DFT results

We ran r2SCAN meta-GGA on N on O's site near the interface of amorphous Al2O3 on bixbyite In2O3(001) (2.5 Å into the bixbyite In2O3 from interface 1) (remark: one site in one model; a metastable level in HSE06; the same calculation in HSE06 missed its lab check) and found that its (+3/+2) charge-transition level measured from the valence-band top of bixbyite In2O3 is 0.84 eV, its (+2/+1) charge-transition level measured from the valence-band top of bixbyite In2O3 is 0.93 eV and its (+1/0) charge-transition level measured from the valence-band top of bixbyite In2O3 is 0.42 eV.